Simulation summary

r2SCAN run on MgVO3 [Cmcm] finished: net magnetic moment μ = 0.00 μB/atom
r2SCAN run on Ti4GaAlN2 [P-6m2] finished: net magnetic moment μ = 0.00 μB/atom
r2SCAN run on Zn2In2O5 [R3m, No. 160] finished: mass per unit volume = 6.30 g/cm3, E_compound − E_competing phases = 93 meV/atom, cohesive energy per atom = 4.08 eV/atom
BEEF-vdW, on RPBE's structures run on Dy2Pt9Ge3 [C2/c, No. 15], (100) slab finished: O adsorption energy (BEEF-vdW) = 0.22 eV, adsorption energy ΔE_ads of CO calculated with the BEEF-vdW functional = -1.73 eV, oxygen adsorption energy minus CO adsorption energy calculated with the BEEF-vdW functional = 1.95 eV
RPBE run on Hf3Co2Si3 [Cmcm], compare: mixture finished: volume V from the Hammer–Hansen–Nørskov functional (RPBE) = 15.53 A^3/atom, RPBE formation energy = -0.802 eV/atom, maximum local magnetic moment (RPBE) = 0.00 Bohr magnetons
r2SCAN+rVV10 run on CuCd4Zn3Sn8Sb16 [I-4] finished: K_0 = 48 GPa
PBEsol run on BaScO3 [Pm-3m, No. 221] finished: K_0 = 127 GPa
r2SCAN run on ZnBeGe2N4 [Pc, No. 7] finished: mean atomic volume = 10.2 A^3/atom